Computed values

Crystal & Space group & Theory & Remark & ΔEf [eV/atom] \\
\hline
S3SeSnZr & C2/m, No. 12 & DFT-HSE06 & - & -0.98 \\
tantalum gallium aluminum carbide Ta4GaAlC2 & P-6m2, No. 187 & WC & doubtful: it includes the strain energy of another functional's geometry & -0.58 \\
niobium vanadium iron antimonide Nb3VFe4Sb4 & P-43m, No. 215 & r²SCAN+rVV10 & doubtful: it includes the strain energy of another functional's geometry & -0.21 \\
strontium ruthenium cadmium hydride SrRuCdH6 & R3m, No. 160 & OFR2 & - & -0.33 \\